[r2SCAN meta-GGA] Hf₈ScN₁₁ (space group Cm): theoretical density = 11.31 g cm⁻³, decomposition energy ΔE_d (compound minus competing phases) = 35 meV atom⁻¹, cohesive energy = 7.27 eV/atom, N(E_F) = 0.16 per eV per atom
[HSE06 hybrid DFT] Mn₃PdO₈·4H₂O (space group P1̄): calculated E_gap = 2.79 eV